Simulation summary

| Crystal | Functional | Remark | Result | lab value |
|---|---|---|---|---|
| P63mc CdS(10-10) on P21/c HfO2(11-1) | r2SCAN+rVV10 with HSE06 band edges | - | valence offset (film less substrate) 1.89 eV; conduction offset (film less substrate) -1.59 eV | - |
| W(110) on NbO(110) (niobium monoxide type) | r2SCAN+rVV10 | - | work of separation 3.72 J/m²; work of adhesion (at most twice the metal's surface energy) 3.72 J/m²; contact angle 93 degrees; spacing 1.82 Å | - |
| P63mc CdSe(0001)A on P4mm PbTiO3(100) | r2SCAN+rVV10 with HSE06 band edges | - | valence offset (film less substrate) 0.87 eV; conduction offset (film less substrate) -0.53 eV | - |
| F-43m AlSb(110) on I-42d CuInTe2(110), coincidence cell 2 | r2SCAN+rVV10 with dielectric-dependent hybrid r2SCAN band edges | this method missed its lab check | valence offset (film less substrate) -0.18 eV; conduction offset (film less substrate) 0.72 eV | - |
| Pm-3m HoRh(110) on P42/mnm SnO2(110) | r2SCAN+rVV10 | this method failed a lab check: work of separation | work of separation 3.03 J/m² | - |
| Pd(001) on Al2O3(0001) (corundum structure) | r2SCAN+rVV10 | this method failed a lab check: a work of adhesion's change between two substrates | work of separation 1.40 J/m²; work of adhesion (at most twice the metal's surface energy) 1.40 J/m²; contact angle 110 degrees | Pd on Al2O3: work of adhesion = 0.477 J/m² (polycrystal, liquid metal) |
| P21 HfZrO4(001) [ferroelectric hafnia (100)] on I41/a CaZnF4(001) | r2SCAN+rVV10 | - | work of separation 2.13 J/m²; shortest distance across 2.01 Å; interface dipole 0.22 eV | - |
| Cmcm ZrSi2(010) on Fm-3m Co(100) | r2SCAN+rVV10 | - | work of separation 5.29 J/m²; shortest distance across 2.31 Å; contact potential 0.00 eV | - |
| largely disordered Tl3Ti/Al2O3 interface | DFT-r2SCAN | a learned potential made the glass | work function of the parted electrode 3.588 eV; unrelaxed work of separation 0.970 J/m² | - |
| ML WS2/Y0.7Al0.3O1.09N0.27 interface | dielectric-dependent PBE0 | a learned potential made the glass; this method failed its lab check | computed insulator gap 4.463 eV | - |
| I4/mmm Ca4As2O(001) on C2/m MgV2O6(001) | r2SCAN+rVV10 with HSE06 band edges | - | valence offset (film less substrate) 3.38 eV; conduction offset (film less substrate) 1.26 eV | - |
| AuGa2 contact on BeTe(001) | r2SCAN with HSE06 band edges | this method failed a lab check: a barrier's change between two contacts on one III–V crystal; this method failed a lab check: a barrier's change between two nitrides or other such compounds on Si or Ge | electron barrier 1.52 eV; hole barrier 0.89 eV | - |
| Fm-3m ThSe(100) on P4/nmm BaZrN2(001) | r2SCAN+rVV10 | this method failed a lab check: work of separation | work of separation 1.40 J/m² | - |
| RuGa contact on AlN(000-1) | r2SCAN with HSE06 band edges | this method failed its lab check | electron barrier 3.09 eV; hole barrier 2.51 eV | - |
| P63/mmc Ti2AlC(0001) on F-43m BP(110) | r2SCAN+rVV10 | this method failed a lab check: work of separation | work of separation 4.14 J/m² | - |
| Ti contact on 3C-SiC(110) | DFT-r2SCAN | - | interface energy 0.30 J/m² | - |
| P63/m Si3N4(11-20) on P63/mmc InGaO3(0001) | r2SCAN+rVV10 | - | work of separation 1.58 J/m²; shortest distance across 1.63 Å; interface dipole 1.37 eV | - |
| Pd(111) on BaWO4(001) (scheelite structure) | r2SCAN+rVV10 | this method failed a lab check: a work of adhesion's change between two substrates | work of separation 0.70 J/m²; work of adhesion (at most twice the metal's surface energy) 0.70 J/m²; contact angle 129 degrees | - |
| I-42d CaGeN2(110) on P212121 GeF2(100) | r2SCAN+rVV10 | - | work of separation 1.22 J/m²; shortest distance across 1.80 Å; interface dipole -0.16 eV | - |
| AlxGa1−xN (x = 0.75)/AlN heterojunction on AlN(0001) | HSE06 + spin-orbit coupling | this method failed a lab check: barrier for holes | hole barrier from the first layer into the second 0.135 eV | - |
| I4/mcm Hf2Ge(112) on P-3m1 PtS2(0001) | r2SCAN+rVV10 | this method failed a lab check: work of separation | work of separation 2.68 J/m² | - |
| Fm-3m Al(110) on P-4m2 Si3Ge(112) [diamond structure (110)] | r2SCAN+rVV10 | this method failed a lab check: work of separation | work of separation 1.90 J/m² | - |
| Ir(111) on YTaO4(010) (M′-fergusonite type) | r2SCAN+rVV10 with HSE06 band edges | - | electron barrier 1.61 eV | - |
| largely disordered Tl/HfSiO4 interface, interfacial oxygen 2 nm⁻² | r2SCAN with HSE06 band edges | a learned potential made the glass; doubtful | hole barrier 3.833 eV | - |